DFT results

ZrTi2AgN [P4/mmm], Hf substituting for Zr, 12.5% Hf | GGA-PBEsol | density of states within about 0.4 eV of the Fermi level: 0.790 states/eV per atom